rhombohedral Ca₂Rh₃P in R3̄m by PET-OMAD-S (machine-learned potential) => single-crystal elastic constant C44 32.46 GPa, Hill-averaged Poisson ratio 0.322, aggregate compressional wave velocity VP 5.250 km s⁻¹, polycrystalline transverse sound velocity 2.689 km s⁻¹, elastic Debye temperature θD 353.7 K